Simulation summary

## Co7Ga3 in C2/m
GAM results
magnetic moment: 0.95 μB/atom